Calculated properties

the reaction N2H4* → 2 NH2* on Ru(0001) precovered with 9.8 CO per nm², 1.02 nm² cell by harmonic transition-state theory on rev-vdW-DF2 (remark: this method missed its lab check on clean surfaces' barriers; any barrier to entering the layer is left out) → decadic logarithm of the reactive sticking coefficient at 300 °C in the absence of blocking by the layer 0.0
reaction Mo((CH₃)₃CN)2Cl₂* → Mo((CH₃)₃CN)2Cl* + Cl* on Mo(110) precovered with 24.0 B per nm², simulation cell of 1.75 nm² in the surface plane by harmonic transition-state theory on rev-vdW-DF2 (remark: this method missed its lab check on clean surfaces' barriers; the barrier may be far too high, as the path may not begin at the reactant's lowest pose; the search may have missed a lower arrangement of the layer; no saddle was found on the path; may be too fast, as any rise to the separated fragments isn't counted) → reactive sticking coefficient at 300 °C (log10) 0.0
decomposition of surface-bound CH₃CH₂I to surface-bound C₂H₅ and I on Rh(111) with 3.0 coadsorbed CH₂CHCH₂ per nm², simulation cell of 1.01 nm² in the surface plane by harmonic transition-state theory on r2SCAN+rVV10//rev-vdW-DF2 (remark: the same calculation in rev-vdW-DF2 missed its lab check on clean surfaces' barriers; any barrier to entering the layer is left out; the slab's lower magnetic state isn't used) → decadic logarithm of the reactive sticking coefficient at 300 °C in the absence of blocking by the layer 0.0
the reaction Ir(MeCp)(cod)* → Ir(cyclo[CCH2CH2CHCHCH2CH2CH])(MeCp)* + H* on Ir(111) precovered with 3.7 NH per nm², 1.61 nm² cell, cod: 1,5-cyclooctadiene by harmonic transition-state theory on RPBE//rev-vdW-DF2 (remark: the layer has a lower arrangement that the search missed; the search may have missed a lower arrangement of the layer; any barrier to entering the layer is left out; may be too fast, as any rise to the separated fragments isn't counted) → decadic logarithm of the reactive sticking coefficient at 300 °C in the absence of blocking by the layer -22.0
elementary step SiH₂I₂* → SiHI₂* + H* on the Si termination of tetragonal WSi₂(112) at 6.4 nm⁻² Br precoverage, simulation cell of 1.24 nm² in the surface plane by harmonic transition-state theory on optB88-vdW//rev-vdW-DF2 (remark: the same calculation in rev-vdW-DF2 missed its lab check on clean surfaces' barriers; the layer has a lower arrangement that the search missed; the surface itself rearranges; the layer rearranges into a higher form than its reference, and a lower one may exist) → decadic logarithm of the reactive sticking coefficient at 300 °C in the absence of blocking by the layer -14.7